Calculated properties

LDA gives ZnRhSi2 (P4/nmm, No. 129) a density of states within about 0.2 eV of the Fermi level of 0.294 states/eV per atom.
PBEsol+SOC gives NbCo4Ti5 (P4/mmm, No. 123) a density of states within about 0.2 eV of the Fermi level of 1.282 states/eV per atom and a largest spin moment on one atom of 0.003 μB.
SCAN predicts that Nb4W5 (P-3m1, No. 164) has a density of states within about 0.2 eV of the Fermi level of 0.498 states/eV per atom.
MS1 gives D019 Ti3In (P63/mmc, No. 194) a density of states within about 0.2 eV of the Fermi level of 0.902 states/eV per atom.
SCAN+rVV10 gives Ni2Al3 (I4/mmm) a density of states within about 0.2 eV of the Fermi level of 0.235 states/eV per atom.
r²SCAN gives ZrPd2NiSi4 (Pm, No. 6) (+0.75% (100) biaxial strain) a density of states within about 0.2 eV of the Fermi level of 0.359 states/eV per atom, an energy relative to the unstrained cell of 0.967 meV/atom and a mean in-plane stress, positive in tension of 1.394 GPa.
PBEsol+SOC predicts that iron diboride (P6/mmm, No. 191) has a density of states within about 0.2 eV of the Fermi level of 0.652 states/eV per atom, a largest spin moment on one atom of 0.566 μB and a largest orbital moment on one atom, in size of 0.016 μB.
SCAN+rVV10 gives titanium monosilicide (Cmmm, No. 65) a density of states within about 0.2 eV of the Fermi level of 0.548 states/eV per atom and a mean Fermi velocity of 4.465 10⁵ m/s.
PBEsol gives Li2Ga3AlIn2 (Immm, No. 71) (with the lattice vectors of Zn2Ga3AlIn2) a density of states within about 0.2 eV of the Fermi level of 0.377 states/eV per atom.
LDA gives A15 Nb3Si (Pm-3n, No. 223) (-2.25% (001) biaxial strain) a density of states within about 0.2 eV of the Fermi level of 1.129 states/eV per atom.
HSE06 predicts that La2Au6Al (P-3m1, No. 164) (under uniaxial strain of -1.6% in the [0001] direction) has a density of states within about 0.2 eV of the Fermi level of 0.354 states/eV per atom and a uniaxial stress, positive in tension of -1.128 GPa.
N12 gives CuAuIn3 (P2/m) a density of states within about 0.2 eV of the Fermi level of 0.378 states/eV per atom.
r²SCAN gives MnCo2Zn3 (Cmmm, No. 65) (under biaxial strain of +1% in the (001) plane, other dimensions fixed) a density of states within about 0.2 eV of the Fermi level of 0.491 states/eV per atom, a spin polarisation near the Fermi level of -48.42 % and a largest spin moment on one atom of 3.493 μB.
HSE06 gives Pt2Cu4Al (R3m, No. 160) (with the lattice vectors of Ni2Cu4Al) a density of states within about 0.2 eV of the Fermi level of 0.267 states/eV per atom.
HSE06 predicts that YGe3 (Cmcm) (at 8 GPa) has a density of states within about 0.2 eV of the Fermi level of 0.271 states/eV per atom.
PBEsol predicts that Y3Cu2In3 (P-62m, No. 189) has a density of states within about 0.2 eV of the Fermi level of 0.602 states/eV per atom.
PBEsol gives CdSnBi2 (Fm-3m, No. 225) a density of states within about 0.2 eV of the Fermi level of 0.576 states/eV per atom and a mean Fermi velocity of 8.662 10⁵ m/s.
TM predicts that C15 NbCo2 (Fd-3m, No. 227) (remark: doubtful: the average over energy may be far from the value at the Fermi level itself, and can even change the other way) has a density of states within about 0.2 eV of the Fermi level of 1.542 states/eV per atom.
LDA gives Ni3AuIn2 (P6/mmm) a density of states within about 0.2 eV of the Fermi level of 0.765 states/eV per atom, a shear modulus (Hill average) of 48.55 GPa, a Young's modulus (Hill average) of 130.7 GPa, an elastic constant C11 of 220.0 GPa, an elastic constant C12 of 138.2 GPa and an elastic constant C13 of 79.63 GPa.
BEEF-vdW gives Cu2CdGeSe2Te2 (Fmm2, No. 42) (under uniaxial strain of -2.4% in the [100] direction) a density of states within about 0.2 eV of the Fermi level of 0.082 states/eV per atom, an energy relative to the unstrained cell of 2.693 meV/atom and a uniaxial stress, positive in tension of -1.284 GPa.
rSCAN gives Sc4PTe4 (I4/m, No. 87) a density of states within about 0.2 eV of the Fermi level of 0.453 states/eV per atom.
WC predicts that TaWSi2C4 (P3m1, No. 156) has a density of states within about 0.2 eV of the Fermi level of 0.313 states/eV per atom.
r2SCAN+SOC predicts that YLuAu6 (Pmm2, No. 25) (under uniaxial strain of +0.75% in the [001] direction) has a density of states within about 0.2 eV of the Fermi level of 0.326 states/eV per atom, an energy relative to the unstrained cell of 0.388 meV/atom and a uniaxial stress, positive in tension of 0.826 GPa.
HSE06 predicts that SrYMg4Pt2 (Amm2) (-1% uniaxial strain along [100]) has a density of states within about 0.2 eV of the Fermi level of 0.465 states/eV per atom.